We ran r2SCAN on AcAg2InF8 in P2/m, No. 10 and found that its number of 4d electrons per silver atom in filled states is 10, its band center ε_4d − E_VBM of occupied Ag states is -0.59 eV, its number of 5s electrons per indium atom in filled states is 0.4, its band center ε_5s − E_VBM of occupied In states is -6.32 eV, its number of 5p electrons per indium atom in filled states is 0.5 and its band center ε_5p − E_VBM of occupied In states is -4.84 eV.